First-principles data

With PBEsol on r2SCAN+rVV10 geometries, we obtain for an unsupported 4-cation-layer slab model of the rutile (P42/mnm) TiO2 (110) surface (peroxo groups on both faces, from 2 extra O on each per 38 Å², 2×1 cell) (remark: not checked against measurements; these methods wrongly put other TiO2 phases below rutile) an energy relative to bulk rutile (P42/mnm) and isolated O2 at 0 K of 342.8 meV per cation.